Simulation summary

Calculations on a Si dangling bond (O_3≡Si•) near the interface of nitrided SiO2 on Si-strained Si0.75Ge0.25(110) (6.1 Å into the amorphous SiO2 from interface 1, total charge 0, reaction: Si• + HF → Si-F + H) with r²SCAN+rVV10 (remark: one path at one site in one model; the released atom ends up bonded, not free; the reactants have a lower arrangement; not checked against measurements) yield a relative energy of the initial state (zero: separated neutral dangling bond and HF gas molecule) of -0.43 eV.